- hexagonal CsNiF3 [P63/mmc], spins alternating (0001) planes: SCAN0 (remark: doubtful: it includes the strain energy of another functional's geometry) total energy relative to the FM-initialised calculation 5.45 meV per Ni atom
- zeta′-SnAu5, [0001]–[1-100] shear strain: +4.5%: r2SCAN meta-GGA electronic DOS in a window of about ±0.2 eV centered on the Fermi energy 0.273 states/eV per atom, shear stress 1.308 GPa